Simulation summary

- C₂H₄ adsorbed on a freestanding MoS₂ monolayer with one S vacancy per 16 top-layer S sites, non-dissociative adsorption, θ = 0.72 nm⁻²: r2SCAN+rVV10 shortest nonbonded distance from adsorbate C to surface S 3.43 Å, largest change in C-C bond length on adsorption 0.001 Å, largest change in C-H bond length on adsorption 0.001 Å